{"formula": "orthorhombic Zr₃PdPt₂Zn₃In₃", "sg": "Imm2", "case": "pressure: 5 GPa", "xc": "HSE06", "calculated bandgap [eV]": 0.00}